Computed values

Q: What does HSE06 hybrid DFT give for Ba2 Hf1 S2 Se2 (I4/mmm, tetragonal) (ε_biax = +2.4% in the (001) plane, all other strains zero)?
A: The average nearest-neighbor distance is 2.787 Å, the minimum distance from S to its nearest neighbors is 2.539 Å and the maximum first-shell S–neighbour separation r_max is 2.539 Å.

Q: What does rigid-ion Morse (force field) give for GeTiO4 (Cc) (-2% biaxial strain in the (100) plane) (remark: doubtful; without LO-TO splitting)?
A: The top zone-centre optical mode is 1041 cm⁻¹.

Task: estimate the GFN1-xTB (tight binding) result for zincblende BeSe (F-43m, cubic) (-1.2% (111) biaxial strain).
Answer: V/N 16.7 Å³/atom

Q: What does DFT (PBEsol) give for As2 Ca4 Mg1 P2 Zn1 (Cm, monoclinic)?
A: The enthalpy of formation is -1.04 eV atom⁻¹.